Calculated properties

Q: What does r2SCAN+rVV10 give for a (01-12) slab of HgSnF6 (R-3, rhombohedral)?
A: The specific surface energy is 0.40 J/m2.

Q: What does r2SCAN give for AcVO4 (Cmcm, orthorhombic) (no spin)?
A: The cell volume per atom is 16.2 Å³/atom.

Task: estimate the r2SCAN result for a (0 0 1) slab of Fe6Co3Pd (P4/mmm, tetragonal) (slab: large).
Answer: r2SCAN-calculated hydrogen adsorption energy ΔE_H -0.44 eV, r2SCAN-calculated nitrogen adsorption energy ΔE_N -1.61 eV and E_ads(H) − E_ads(N) (r2SCAN) 1.16 eV

Q: What does the study of adsorption in HSE06+D4 (starting from r2SCAN's structures) give for the (10-14) surface of rhombohedral LaAlO3 (R-3c) (slab: large)?
A: The OH adsorption energy (HSE06+D4) is 1.10 eV.

Task: estimate the r2SCAN result for Nd7ThRu8O24 (Pmm2, orthorhombic) (remark: 4f moments left out; the magnetic order is undecided).
Answer: net spin moment 0.07 μB per atom

Task: estimate the r2SCAN result for a (1 1 -2) slab of LiTl11Pa4F32 (Cm, monoclinic) (remark: perhaps lowered by a distortion).
Answer: specific surface energy 0.19 J/m2

Task: estimate the a learned potential, on slabs that it relaxed and DFT didn't result for KTb3Cu8Si8 (P4/mmm, tetragonal).
Answer: area-weighted surface energy of the Wulff shape (MLIP-relaxed slabs, no DFT relaxation) 1.32 J/m2, surface area share of the dominant form in the equilibrium morphology (slabs relaxed by ML potential, not DFT) 37 %, flatness of the Wulff construction from slabs optimized with a machine-learned interatomic potential and not with DFT 1.58, elongation of the equilibrium crystal shape from slabs relaxed with a machine-learned potential rather than DFT 1 and Wulff shape sphericity (MLIP-relaxed slabs, no DFT relaxation) 0.91

Q: What does a hydrogen-like model (on r2SCAN's band mass) give for H in an interstitial position in CuTaO3 (R-3c, rhombohedral) (remark: a hydrogen-like estimate)?
A: The donor depth below Ec is 0.00 eV and the min(ET − EV, EC − ET) for the deepest defect level is 0.00 eV.

Q: What does r2SCAN give for the (110) surface of ZnGeO3 (C2/c)?
A: The specific surface energy is 0.84 J/m2.

Task: estimate the r2SCAN+D4 result for a (1 1 0) slab of Cu2HfI6 (P1, triclinic).
Answer: specific surface energy 0.17 J/m2

Q: What does an optimally tuned hybrid with spin-orbit coupling give for Cu5In2Al3O10 (C2/m)?
A: The calculated energy band gap is 3.23 eV.

Task: estimate the r2SCAN, with a whole hole result for NaCo3GeO8 (R-3m, rhombohedral) (element: O, hole: whole).
Answer: O K-edge XANES first-peak cross section (full core hole) 1.400 Mb

Q: What does r2SCAN+U give for a (0 1 0) slab of Li15W4O20 (P-1, triclinic) (on: anion)?
A: The E_ads(H) on an anion is -2.63 eV.

Task: estimate the r2SCAN result for BaHfSeS2 (Pnma, orthorhombic).
Answer: ρ 6.03 g/cm^3, E_hull (compound itself excluded from the hull) 23 meV atom⁻¹ and cohesion energy 5.44 eV atom⁻¹

Task: estimate the r2SCAN+rVV10 result for NiGaF7 (P-1).
Answer: cell volume per atom 10.9 Å³/atom

Task: estimate the r2SCAN result for HfZr2C3 (C2/m, monoclinic).
Answer: K0 235 GPa